- amorphous 1:4:1 indium-gallium-zinc oxide, O atom (bonded to 3 Ga and 1 Zn at 1.84 to 2.29 Å), defect-free, quenched sample 2: r2SCAN with semicore states (remark: such values missed their lab check; a learned potential made the glass; the sign means little, as η is near 1) C_Q (e²qQ/h) of ¹⁷O 2.84 MHz
- Ta in Im-3m, Ti on Ta's site: r²SCAN Ti Bader charge 1.05 e, atomic magnetic moment of titanium 0.0 μB, V$_{rel}$ -0.9 Å³, minimum Ti-Ta distance 2.87 Å